Calculated properties

When Ni4Ge3Si (Pm) is calculated with r²SCAN, the states at the Fermi level is 0.27 per eV per atom.
When Rb3KAg2As2 (Pm) is calculated with r²SCAN+rVV10 shifted to the HSE06 gap, the refractive index at 589 nm (at 38° from c) is 2.65, the refractive index at 589 nm (at 52° from a) is 3.29 and the refractive index at 589 nm (along b) is 3.55.
When Ti5B2As (I4/mcm) is calculated with r²SCAN, the electrons per atom (filled shells, As 4p) is 3.9 and the band centre from the Fermi level (filled shells, As 4p) is -4.24 eV.
When CaB2S4 (Cc) is calculated with r²SCAN shifted to the HSE06 gap, the onset of direct absorption at 1 per μm is 3.84 eV, the calculated onset above band gap is 0.29 eV, the onset of direct absorption at 10 per μm is 4.18 eV, the direct absorption at 589 nm is 0.00 per μm and the efficiency of an ideal solar cell 0.5 μm thick by direct absorption is 0.2 %.
We ran r²SCAN on Np2MnIr3 (R-3m) and found that its permittivity at 633 nm (ε1) is -3.8 and its permittivity at 633 nm (ε2) is 30.
We ran r²SCAN on La2Cu3Ge5 (Ibam) and found that its plasma frequency is 4.43 eV, its rms Fermi velocity is 7.15 ×10⁵ m/s, its resistivity times mean free path is 19.0 ×10⁻¹⁶ Ω m², its lowest plasma frequency is 3.15 eV, its highest plasma frequency is 5.00 eV and its resistivity times mean free path along best axis is 15.1 ×10⁻¹⁶ Ω m².
We ran r²SCAN shifted to the HSE06 gap on Ra2EuNbO6 (Fm-3m) and found that its onset of direct absorption at 10 per μm is 3.71 eV, its direct absorption at 589 nm is 0.00 per μm and its efficiency of an ideal solar cell 0.5 μm thick by direct absorption is 0.5 %.
We ran r²SCAN on Sc2VCo3 (R-3m) and found that its resistivity times mean free path along worst axis is 12.0 ×10⁻¹⁶ Ω m².
When Ti2Nb4C3S3 (C2/c) is calculated with r²SCAN, the states at the Fermi level is 0.30 per eV per atom.
When CsTlI2 (P4/mmm) is calculated with r²SCAN+rVV10 shifted to the HSE06 gap, the refractive index at 589 nm (across c) is 2.25 and the refractive index at 589 nm (along c) is 2.24.
We ran r²SCAN on Zr5SbP2 (I4/mcm) and found that its bulk modulus is 137 GPa.
We ran r²SCAN on Sm2O2(CO3) (Cmcm) and found that its energy of formation is -3.02 eV/atom.
We ran r²SCAN+U shifted to the HSE06 gap on CoCrV4O12 (P1) and found that its calculated onset above band gap is 0.08 eV, its onset of direct absorption at 10 per μm is 3.72 eV, its direct absorption at 589 nm is 2.5 per μm and its efficiency of an ideal solar cell 0.5 μm thick by direct absorption is 26.5 %.
We ran r²SCAN+U on Sr2NiRuO6 (I4/m) and found that its volume is 12.0 Å³/atom.
We ran r²SCAN+rVV10 on CsTl2Bi (Pmmn) and found that its states at the Fermi level per eV per atom of its element (Tl 6s) is 0.007, its states at the Fermi level per eV per atom of its element (Tl 6p) is 0.098, its states at the Fermi level per eV per atom of its element (Bi 6s) is 0.009 and its states at the Fermi level per eV per atom of its element (Bi 6p) is 0.039.
When CsPbVS4 (P2_1/m) is calculated with r²SCAN+rVV10, the electrons per atom (filled shells, Cs 5p) is 6.0, the band centre from the valence band top (filled shells, Cs 5p) is -7.31 eV, the electrons per atom (filled shells, Pb 6s) is 1.9, the band centre from the valence band top (filled shells, Pb 6s) is -6.37 eV, the electrons per atom (filled shells, Pb 6p) is 1.4 and the electrons per atom (filled shells, V 3d) is 3.7.